Formula & System & Method & Remark & Result \\
\hline
amorphous HfO2 with 6.7 OH per nm² & Hf(NO3)4 adsorbed on a full inhibitor layer of acetic acid (bound by AcOH + OH* → C2H3O2* + H2O; 6.7 per nm²), less one molecule per cell,, 1.19 nm² cell, gas at 10 Pa & transition-state theory on ωB97M-V//r2SCAN+rVV10 & not checked against measurements; one patch of a glass that a learned potential made; with estimated vibrations & log10 of the equilibrium fractional coverage of the molecular (non-dissociated) precursor state at 250 °C, ignoring its reactions -1.1 \\
a-SiO2 with a surface OH coverage of 4.1 per nm² & (1,3-cyclohexadiene)(methylcyclopentadienyl)iridium adsorbed, slab cell with a surface area of 1.45 nm² & HSE06-D3(BJ)//r2SCAN+rVV10 & not checked against measurements; one patch of a glass that a learned potential made; the slab has a lower form & molecular adsorption energy (negative if bound) -1.19 eV \\
bare TiN(100) & reaction [C4H9S]* + ZnEt2 → Et* + [C4H9S]ZnEt (ZnEt2 = diethylzinc) at a full inhibitor layer of butanethiol (bound by BuSH → C4H9S* + ½ H2; 5.6 per nm²), 1.78 nm² cell, gas at 10 Pa & transition-state theory on optB88-vdW//r2SCAN+rVV10 & not checked against measurements; in the adsorbed product the ligand only bridges to the surface; other bonds change too; the reference layer relaxed to a lower form; with estimated vibrations & Arrhenius activation energy for desorption of the gaseous product at 250 °C 0.97 eV; log10 of the desorption rate constant of the gaseous product in s⁻¹ at 250 °C 8.2 \\
bare W(110) surface & reaction [C4H9S]* + W(CO)6 → [C4H9S]W(CO)5* + CO at a full inhibitor layer of butanethiol (bound by BuSH → C4H9S* + ½ H2; 6.1 per nm²), slab cell with a surface area of 1.48 nm² & rev-vdW-DF2//r2SCAN+rVV10 & not checked against measurements; other bonds change too & ΔE, separated reactants → separated products 1.97 eV \\